3-atom titanium cluster on an unsupported MoS<sub>2</sub> monolayer with one out of 16 upper-layer S atoms missing, without surface reaction by r²SCAN+rVV10 (remark: this method missed its lab check; only one of the forms has an atom in the vacancy; the program warned about an electronic state; the heaped form may be barely stable, or a saddle; the flat form isn't level) → energy of the heaped or upright form less the flat-lying form 3.32 eV
a 3-atom Ag cluster on α-cristobalite SiO2(101) with 4.9 single silanols per nm², unreacted with the surface by GGA-PBEsol (remark: the same calculation in r2SCAN+rVV10 missed its lab check; may include a change of the surface itself) → energy of the heaped or upright form less the flat-lying form -0.10 eV